In2O3:Sb (Ia-3, [Sb] = 9.5×10²⁰ cm⁻³, 3.12% of In sites), periodic array of neutral dopants, site beside 6 O, at the undoped r2SCAN lattice, second-lowest competing form, moved to the site beside 6 O, site symmetry 2 by r²SCAN (remark: not checked against measurements) → energy relative to the preferred form with site symmetry -3 0.070 eV, mean bond distance between the antimony atom and its first neighbours 2.187 Å, smallest interatomic separation between Sb and its nearest neighbors (NN) 2.129 Å, longest bond length around Sb 2.231 Å, displacement of the Sb atom from its ideal lattice site 0.02 Å